{"formula": "WTa₃", "sg": "P4/mmm, #123", "xc": "r2SCAN", "lowest intraband plasma frequency over all polarization directions [eV]": 4.46, "ħω_p (largest principal component) [eV]": 7.56, "plasma frequency along the a axis [eV]": 7.56, "plasma frequency along the b axis [eV]": 7.56, "unscreened plasma frequency along c [eV]": 4.46, "root-mean-square band velocity at EF [10⁵ m/s]": 5.61}